DFT results

## monoclinic HfS3 (001) with a zinc-blende ZnTe (110) overlayer
r2SCAN+rVV10 results
work of interfacial separation: 0.217 J/m²
shortest interatomic distance across the interface: 3.72 Å
interfacial dipole energy: 0.0479 eV